DFT results

We ran r2SCAN on LaTiSnO6 (space group I-4) and found that its density of states within about 0.4 eV of the Fermi energy is 0.663 states/eV per atom.
When the neutral O vacancy (V_O) in CsTe2O6 (space group Fd-3m) (calculated in a cell of 36 atoms) is calculated with r2SCAN, the density of states within about 0.4 eV of the Fermi energy is 0.044 states/eV per atom.
When a neutral Pd-on-Bi antisite in Pd6CuBi (space group P4/mmm) (32-atom cell) is calculated with r2SCAN-L, the density of states within about 0.4 eV of the Fermi energy is 0.975 states/eV per atom.
We ran r2SCAN+SOC on a substitutional Li impurity at the Rh site (Li_Rh) in Ti2Rh (space group I4/mmm) (site fraction 1/9) and found that its density of states within about 0.4 eV of the Fermi energy is 0.609 states/eV per atom.
We ran r2SCAN+SOC on a substitutional Pd impurity at the Au site (Pd_Au) (12-fold site) in CaAu6Ge2 (space group P4/mmm) (site fraction 1/24) and found that its density of states within about 0.4 eV of the Fermi energy is 0.304 states/eV per atom.
We ran r2SCAN+SOC on La2Au7Al3 (space group P2/m) and found that its density of states within about 0.4 eV of the Fermi energy is 0.437 states/eV per atom.
We ran PBEsol on Cs3OsO4 (space group I4/mmm) and found that its density of states within about 0.4 eV of the Fermi energy is 0.445 states/eV per atom, its spin polarization near E_F is 62.44 % and its highest spin moment of any atom is 0.421 Bohr magnetons.
We ran HSE12s on TaMo7Ga4C4 (space group C2/m) (two solute atoms near each other) and found that its density of states within about 0.4 eV of the Fermi energy is 0.462 states/eV per atom.